Computed values

* Sm2ZnVO6 (space group P4/mmm, No. 123): PET-OMat-S (machine-learned potential) (remark: without LO-TO splitting) highest zone-center phonon frequency 719 cm-1
* TaVS5 (space group Cmmm, No. 65): PET-MAD-S 1.6 (machine-learned potential) (remark: without LO-TO splitting) highest zone-center phonon frequency 545 cm-1
* AlYO3 (space group P3m1, No. 156), 4 GPa: vdW-DF-cx (remark: without LO-TO splitting) highest zone-center phonon frequency 697 cm-1
* ordered In0.75Ga0.25H3 (space group R-3m, No. 166): LDA (remark: without LO-TO splitting) highest zone-center phonon frequency 1675 cm-1